Computed values

With HSE, we obtain for Mg5NiIn (P4/mmm) a formation energy from the elements of -0.11 eV/atom. Calculations on NaCaLaBr6 (P3) with PET-MAD-S 1.6 (machine-learned potential) yield a formation energy from the elements of -2.29 eV/atom. With GGA-PBEsol, we obtain for Hf4Ge3Sn (Cmm2) (remark: doubtful: it relaxed to a cell whose proportions differ from the given one's by over 8%) a formation energy from the elements of -0.41 eV/atom. With PET-OMat-S (machine-learned potential), we obtain for Na2CaBr4 (I4/mmm) a formation energy from the elements of -1.77 eV/atom. Calculations on SmCoGe (P4/nmm) with r²SCAN (remark: doubtful: it includes the strain energy of another functional's geometry) yield a formation energy from the elements of -0.50 eV/atom. With PET-OMAD-S (machine-learned potential), we obtain for Ag2In2Te3Se (Pc) a formation energy from the elements of -0.24 eV/atom. With WC, we obtain for Be3ZnS2Te2 (P3m1) (remark: doubtful: it includes the strain energy of another functional's geometry) a formation energy from the elements of -0.54 eV/atom. With rev-vdW-DF2, we obtain for W2MoVTe8 (P3m1) a formation energy from the elements of -0.16 eV/atom. With LDA, we obtain for K2SrZn2S4 (C2/m) (remark: doubtful: it includes the strain energy of another functional's geometry) a formation energy from the elements of -1.34 eV/atom. With LDA, we obtain for Zr3IrCoNiAl3 (P-62m) (remark: doubtful: it includes the strain energy of another functional's geometry) a formation energy from the elements of -0.75 eV/atom. Calculations on ScNiTiSi2 (C2/m) with PET-OMat-S (machine-learned potential) yield a formation energy from the elements of -0.81 eV/atom. With rMS-RPBEl, we obtain for Ba3SrTi4O10 (I4/mmm) (remark: doubtful: it includes the strain energy of another functional's geometry) a formation energy from the elements of -2.73 eV/atom.